Calculated properties

Y2NiSi2, (001) film, about 9 Å thick (on the ordered crystal's own axes)
functional: DFT-PBEsol
lattice constant a: 4.137 Å
lattice constant b: 10.15 Å
mean distance to the nearest neighbour: 2.560 Å
height between the outermost atoms: 6.932 Å

HfAl2Ga (F222)
functional: BEEF-vdW
remark: doubtful
extinction coefficient at 589 nm: 2.638

TiCr₂NiO₆ (R3)
functional: DD-r²SCANH
computed widest gap near the Fermi level: 3.051 eV
computed gap between filled and empty levels: 3.051 eV
largest spin moment on one atom: 2.908 μB

AuAg₃S₂ (Ibam), (010) surface, 12.7 Å thick layer
functional: DFT (r2SCAN)
surface energy: 0.27 J/m²

Ti4PdS8 (C2/m), neutral Pd interstitial, 26-atom cell, from the pure elements
functional: rev-vdW-DF2
remark: doubtful: it includes the strain energy of another functional's geometry
defect formation energy: 0.12 eV

Ga₂CuAu₄ (Pbam), (110) surface, 10.9 Å thick layer
functional: DFT (r2SCAN)
work function: 4.82 eV

Zn₃MgO₄, (100) thin film, ca. 11 Å thick
functional: DFT (r2SCAN)
ionization potential: 4.93 eV

ZnAg₆Ni (P4/mmm)
functional: mBEEF
remark: doubtful: it includes the strain energy of another functional's geometry
energy of formation: 0.10 eV per atom

HoOH (F4̄3m)
functional: DFT-PBEsol
remark: doubtful
elastic constant C11: 200.2 GPa
elastic constant C12: 37.04 GPa
Poisson's ratio (Hill average): 0.170

ZrLa₂SrO₆ (R3), neutral La monovacancy (V_La) (site 1 of 2), supercell of 70 atoms
functional: DFT (r2SCAN)
net spin moment of the cell: 3 μB
largest spin moment on one atom: 0.588 μB

InGaAl2P4 (I-42m), (100) surface, 5.6 Å film
functional: DFT-PBEsol
ionization potential: 5.34 eV

Ag₂NaCl₃ (I4/mmm), (110) surface, 11.0 Å thick layer
functional: DFT (r2SCAN)
computed band gap: 2.28 eV

Bi₂MnSe₄ (I4₁/amd), neutral Se-on-Bi antisite defect (Se_Bi), 28-atom supercell, elemental reference states
functional: DFT (r2SCAN)
remark: doubtful: it includes the strain energy of another functional's geometry
defect formation energy: 2.35 eV

Ti₂Sr₃O₆ (I4/mmm), (101) surface, 7.6 Å thick layer
functional: hybrid DFT (HSE06)
remark: doubtful: it includes the strain energy of another functional's geometry
surface energy: 0.96 J/m²

SnSi₄ (C2/m), Bi substituting for Sn (Bi_Sn), 25% Bi-doped
functional: DFT-PBEsol
computed gap between filled and empty levels: 0.000 eV

Pd₂LaBaSb₂ (P3̄m1), (112̄0) surface, 9.1 Å thick layer
functional: MS-PBEl
remark: doubtful
density of states within about 0.2 eV of the Fermi level: 0.561 states/eV per atom

Ga₂InCa₅ (I4/mcm)
functional: DFT (r2SCAN)
density of states within about 0.4 eV of the Fermi level: 0.705 states/eV per atom

Mg2STe (R3m), (11-20) surface, 8.5 Å film
functional: HISS+SOC
remark: doubtful: it includes the strain energy of another functional's geometry
surface energy: 0.36 J/m²

Ga₂InSb₃ (C222₁), (110) surface, 12.0 Å thick layer
functional: hybrid DFT (HSE06)
computed band gap: 0.00 eV

NbTaO₅ (C2), N substituting for O (N_O) (site 1 of 6), sublattice concentration 1/30
functional: hybrid DFT (HSE06)
lattice constant a: 12.80 Å
lattice constant b: 4.890 Å
lattice constant c: 5.569 Å
mean distance from the doped site to its 3 nearest neighbours: 2.130 Å
change in volume per atom: 0.738 %

MoNb₂Ta₂Se₁₀ (Cm), Bi substituting for Se (Bi_Se) (site 8 of 10), sublattice concentration 1/30
functional: r²SCAN+D3(BJ)
density of states within about 0.4 eV of the Fermi level: 0.538 states/eV per atom

Ga₂AuSc₃ (P4/mmm)
functional: PET-OMat-S (machine-learned potential)
bulk modulus: 83 GPa

SnGe (P6₃/mmc), (0001) surface, hydrogen-terminated film, 14.1 Å thick
functional: DFT (LDA)
remark: doubtful: the gap is so narrow that the bands may be crossed or inverted
computed smallest direct gap: 0.085 eV

BeNa₂GeSe₄ (I4̄)
functional: DFT-PBEsol
energy of formation: -0.74 eV per atom